{"formula": "zinc-blende CdTe", "sg": "F-43m", "case": "vacancy of Te next to interstitial H, in its lowest form at each charge", "xc": "hybrid DFT (HSE06)", "remark": "the pair may not be bound; not checked against measurements", "change in defect formation energy at +1.5% volumetric strain under hydrostatic deformation, charge state +3, Fermi level at the VBM [meV]": -235, "change in defect formation energy at +2% biaxial strain in the (001) plane, most favorable orientation, charge state +3, Fermi level at the VBM [meV]": 16, "formation enthalpy change of the defect in charge state +3 with uniaxial loading along [110] to -1% strain, preferred orientation, Fermi energy at the valence-band edge [meV]": 159, "formation enthalpy change of the defect in charge state +3 with uniaxial loading along [110] to +1% strain, preferred orientation, Fermi energy at the valence-band edge [meV]": 5}